crystal, space group, functional, result
Ba3Ag2In9, Immm, DFT (r2SCAN), volume per atom 28 A^3/atom
LaY3Co, C2/m, DFT (r2SCAN), EFG Vzz (La) 19.8 ×10²¹ V/m²; asymmetry parameter of the electric field gradient at La 0.12; La NQCC (absolute value) 98.6 MHz; maximum lanthanum nuclear quadrupole resonance (NQR) frequency 21.1 MHz; EFG Vzz (Co) -12.3 ×10²¹ V/m²; asymmetry parameter of the electric field gradient at Co 0.79